Calculated properties

Crystal  Space group  System  Functional  Lowest optical-branch frequency at the BZ center (negative for an imaginary mode) [cm^-1]
Ga4NP2As  R3m  at 6 GPa  CHGNet 0.3.0 (machine-learned potential)  26.34
potassium phosphide (K3P)  P63/mmc, #194  -  PET-OMAD-S (machine-learned potential)  56.92
W2TaC2  Immm, #71  -  SevenNet-l3i5 (machine-learned potential)  89.26
Zn2AgNi2Ca  P-3m1, #164  in the CaAu2AgZn2 lattice  r²SCAN  55.27